| formula | system | method | remark | +2/0 CTL referenced to the VBM of amorphous Si3N4 [eV] |
|---|---|---|---|---|
| As-for-Si substitution at an undercoordinated Si site (three Si–N back bonds, one dangling bond) near the interface in SiO2-capped Si3N4 | 6.8 Å into the a-Si3N4 from interface 1 | HISS | one site in one model; the glass itself may hold the carrier; the same calculation in HSE06 missed its lab check | 0.97 |